Calculated properties

Within r²SCAN, an extra W atom in borosilicate glass with four B to 15 Si (q = +1, average of the lowest-energy sites of the cells) (remark: this method missed its lab check; the glass is a bond-switching model) is found to have a distance from W to its nearest atom of 1.74 Å.